Computed values

r2SCAN+rVV10 run on NiSc2Se5 in Cm finished: ΔHf = -1.30 eV per atom